Computed values

Calculations on KVTeO6 in P-31c with r2SCAN meta-GGA yield a quadrupole coupling size (O) of 4.99 MHz and a highest NQR line (O) of 1.47 MHz.